HSE06 on r²SCAN geometries gives an In atom (bonded to 5 O; to 6 O without the defect; 3.81 Å from the defect) at interstitial H (charge -1; as a hydroxyl; nearest metals Ga at 2.3 Å, Zn at 2.6 Å, In at 2.7 Å, Ga at 2.7 Å and Ga at 3.0 Å) in a-InGaZnO (In:Ga:Zn = 3:2:1) (remark: such values missed their lab check, which had only other elements; a learned potential made the glass; it may ionize in a larger cell; metals trap two of the electrons, and in HSE06 such forms are almost never as stable as charge +1) a quadrupole coupling C_Q of ¹¹⁵In of 137 MHz. HSE06 on r²SCAN geometries gives an In atom (bonded to 6 O; 3.64 Å from the defect) at an O vacancy holding one H (charge +1; as H on metal; the missing O was bonded to 3 In; nearest metals In at 2.1 Å, In at 2.2 Å, In at 2.3 Å, In at 3.1 Å and In at 3.2 Å) in In2O3 in the amorphous state (remark: such values missed their lab check, which had only other elements; a learned potential made the glass; the sign means little, as η is near 1) a quadrupole coupling C_Q of ¹¹⁵In of -297 MHz. HSE06 on r²SCAN geometries predicts that an In atom (bonded to 6 O; 3.56 Å from the defect) at an O vacancy (charge +2; the missing O was bonded to 2 In and 2 Zn; nearest metals In at 2.4 Å, In at 2.5 Å, Zn at 2.5 Å, Zn at 2.9 Å and Zn at 2.9 Å) in amorphous InZnO_x (In/Zn = 1/3) (remark: such values missed their lab check, which had only other elements; a learned potential made the glass) has a quadrupole coupling C_Q of ¹¹⁵In of -303 MHz. HSE06 on r²SCAN geometries gives an In atom (bonded to 5 O; to 6 O without the defect; 2.56 Å from the defect) at an O vacancy holding two H (charge 0; as two H on metals; the missing O was bonded to 4 In; nearest metals In at 2.1 Å, In at 2.2 Å, In at 2.4 Å, In at 2.6 Å and In at 3.8 Å) in a-InGaZnO (In:Ga:Zn = 3:1:1) (remark: such values missed their lab check, which had only other elements; a learned potential made the glass; the structure isn't a minimum in HSE06) a quadrupole coupling C_Q of ¹¹⁵In of -205 MHz. LAK on r²SCAN geometries predicts that an In atom (neighbours O at 2.07, 2.07, 2.10 and 2.15 Å; H at 1.81 Å; nearest metal Zn at 3.22 Å; 1.81 Å from the defect) at interstitial H (charge -1; as H on metal; nearest metals In at 1.8 Å, In at 1.9 Å, Zn at 2.7 Å, Zn at 3.4 Å and In at 3.4 Å) in a-InGaZnO (In:Ga:Zn = 5:1:3) (remark: such values missed their lab check, which had only other elements; a learned potential made the glass; usually not the lowest form at this charge; includes a lasting rearrangement of the glass) has a quadrupole coupling C_Q of ¹¹⁵In of 151 MHz and a field-gradient asymmetry η of 0.83. r²SCAN with semicore states predicts that an In atom (bonded to 6 O at 2.07 to 2.36 Å) in amorphous InZnO_x (In/Zn = 5/1) (sample 4, generated by quenching, no defect introduced) (remark: such values missed their lab check, which had only other elements; a learned potential made the glass) has a quadrupole coupling C_Q of ¹¹⁵In of -246 MHz. r²SCAN with semicore states gives an In atom (bonded to 6 O at 2.10 to 2.31 Å) in amorphous InZnO_x (In/Zn = 1/2) (sample 5, generated by quenching, no defect introduced) (remark: such values missed their lab check, which had only other elements; a learned potential made the glass) a quadrupole coupling C_Q of ¹¹⁵In of -180 MHz. HSE06 on r²SCAN geometries gives an In atom (bonded to 5 O; 2.90 Å from the defect) at an O vacancy (charge +2; the missing O was bonded to 1 Ga and 2 Zn; nearest metals Zn at 2.1 Å, Ga at 2.1 Å, Zn at 2.9 Å, In at 2.9 Å and Ga at 3.1 Å) in non-crystalline InGaZnO4 formed by cooling at 3 kelvin per picosecond (remark: such values missed their lab check, which had only other elements; a learned potential made the glass; includes a lasting rearrangement of the glass) a quadrupole coupling C_Q of ¹¹⁵In of 181 MHz. HSE06 on r²SCAN geometries gives an In atom (bonded to 6 O; 2.98 Å from the defect) at interstitial H (charge -1; as a hydroxyl; nearest metals Zn at 2.3 Å, Zn at 2.4 Å, Ga at 2.6 Å, In at 2.6 Å and In at 3.0 Å) in a-InGaZnO (In:Ga:Zn = 1:3:2) (remark: such values missed their lab check, which had only other elements; a learned potential made the glass; metals trap two of the electrons, and in HSE06 such forms are almost never as stable as charge +1) a quadrupole coupling C_Q of ¹¹⁵In of -118 MHz. HSE06 on r²SCAN geometries gives an In atom (bonded to 4 O; 3.80 Å from the defect) at an O vacancy (charge 0; the missing O was bonded to 3 In; nearest metals In at 1.6 Å, In at 2.0 Å, In at 2.1 Å, Zn at 3.6 Å and Zn at 3.6 Å) in amorphous InZnO_x (In/Zn = 2/1) (remark: such values missed their lab check, which had only other elements; a learned potential made the glass) a quadrupole coupling C_Q of ¹¹⁵In of 195 MHz. LAK on r²SCAN geometries predicts that an In atom (bonded to 6 O; 3.21 Å from the defect) at an O vacancy holding two H (charge +2; as one H on metal and a hydroxyl; the missing O was bonded to 2 In and 2 Zn; nearest metals In at 2.1 Å, In at 2.2 Å, Zn at 2.6 Å, Zn at 3.1 Å and Zn at 3.2 Å) in a-InGaZnO (In:Ga:Zn = 2:1:3) (remark: such values missed their lab check, which had only other elements; a learned potential made the glass) has a quadrupole coupling C_Q of ¹¹⁵In of 269 MHz. r²SCAN gives an In atom (bonded to 5 O; 3.34 Å from the defect) at an O vacancy holding two H (charge 0; as two H on metals; the missing O was bonded to 2 In and 1 Ga; nearest metals Ga at 1.7 Å, In at 2.2 Å, In at 2.2 Å, In at 3.6 Å and Ga at 3.7 Å) in amorphous In-Ga oxide (In:Ga = 1:1) (remark: such values missed their lab check, which had only other elements; a learned potential made the glass) a quadrupole coupling C_Q of ¹¹⁵In of 157 MHz and a field-gradient asymmetry η of 0.75. HSE06 on r²SCAN geometries gives an In atom (bonded to 6 O; 4.00 Å from the defect) at an O vacancy (charge 0; the missing O was bonded to 1 In, 1 Ga and 1 Zn; nearest metals Ga at 1.7 Å, Zn at 1.8 Å, Zn at 2.6 Å, In at 2.9 Å and Ga at 3.7 Å) in a-InGaZnO (In:Ga:Zn = 2:1:2) (remark: such values missed their lab check, which had only other elements; a learned potential made the glass) a quadrupole coupling C_Q of ¹¹⁵In of -181 MHz. LAK on r²SCAN geometries predicts that an In atom (neighbours O at 2.03, 2.11, 2.11 and 2.12 Å; nearest metal Zn at 2.85 Å; 2.0 Å from the defect) at an O vacancy (charge +2; the missing O was bonded to 2 In, 1 Ga and 1 Zn; nearest metals In at 2.0 Å, Zn at 2.0 Å, In at 2.4 Å, Ga at 2.6 Å and Ga at 3.6 Å) in a-InGaZnO (In:Ga:Zn = 2:3:1) (remark: such values missed their lab check, which had only other elements; a learned potential made the glass) has a quadrupole coupling C_Q of ¹¹⁵In of -292 MHz and a field-gradient asymmetry η of 0.60. r²SCAN gives an In atom (bonded to 5 O; 3.41 Å from the defect) at an O vacancy (charge 0; the missing O was bonded to 2 In and 1 Ga; nearest metals In at 1.9 Å, In at 2.1 Å, Ga at 2.1 Å, In at 3.4 Å and In at 3.5 Å) in amorphous In-Ga oxide (In:Ga = 3:1) (remark: such values missed their lab check, which had only other elements; a learned potential made the glass; it may ionize in a larger cell) a quadrupole coupling C_Q of ¹¹⁵In of 146 MHz and a field-gradient asymmetry η of 0.78. r²SCAN with semicore states predicts that an In atom (bonded to 5 O at 2.07 to 2.22 Å) in amorphous InGaO_x (In/Ga = 2/1) (sample 3, generated by quenching, no defect introduced) (remark: such values missed their lab check, which had only other elements; a learned potential made the glass) has a quadrupole coupling C_Q of ¹¹⁵In of -175 MHz.